Simulation summary

F2 H1 K1 (I4/mcm), (110) biaxial strain, ε = -2.4% / DFT (LDA) / strain component in the direction normal to (110): 1.797 %
ordered PbHf₀.₅Ti₀.₅O₃ (P4mm), (110) biaxial strain, ε = +1.6% / DFT (PBEsol) / strain component in the direction normal to (110): -1.079 %